First-principles data

Crystal & System & Theory & Remark & (+1/0) charge transition level above the VBM of Si₀.₇₅Ge₀.₂₅ [eV] \\
\hline
N on Si's site with added H near the interface of SiO2 on Si0.75Ge0.25(001) strained to Si & 2.4 Å from interface 1 on the Si₀.₇₅Ge₀.₂₅ side & TASK & one site in one model; one charge is only metastable; includes a wider rearrangement of the stack; the same calculation in HSE06 missed its lab check & -0.58 \\